We ran RPBE//rev-vdW-DF2 on the reaction Ru(CH2CHCH2)2(cod)* → Ru(CH2CHCH2)(cod)* + CH2CHCH2* on Ru(0001) (cod: 1,5-cyclooctadiene) (remark: it probably has a faster way to split; only an estimate, as no saddle converged) and found that its E_TS relative to the gas-phase reactant is 0.92 eV.

We ran optB88-vdW//rev-vdW-DF2 on the bond-breaking step MoCl5* → MoCl4* + Cl* on oxygen-precovered molybdenum (110), 6.2 O nm⁻² (1.12 nm² surface supercell) (remark: the same calculation in rev-vdW-DF2 missed its lab check on clean surfaces' barriers; the saddle has no imaginary mode on a rigid slab; the layer rearranges into a higher form than its reference, and a lower one may exist) and found that its E_TS relative to the gas-phase reactant is -5.09 eV.

When MoO2Cl2* dissociation into MoOCl2* and O* on the Si-terminated (112) surface of tetragonal MoSi2 with 7.3 preadsorbed H atoms per nm² (1.24 nm² surface supercell) is calculated with optB88-vdW//rev-vdW-DF2 (remark: the same calculation in rev-vdW-DF2 missed its lab check on clean surfaces' barriers; the surface itself rearranges; the layer rearranges into a higher form than its reference, and a lower one may exist), the E_TS relative to the gas-phase reactant is -2.29 eV.

When the reaction CH3OH* → CH2OH* + H* on Ir(111) precovered with 13.6 F per nm² (1.03 nm² cell) is calculated with optB88-vdW//rev-vdW-DF2 (remark: the same calculation in rev-vdW-DF2 missed its lab check on clean surfaces' barriers; any barrier to entering the layer is left out), the E_TS relative to the gas-phase reactant is -1.27 eV.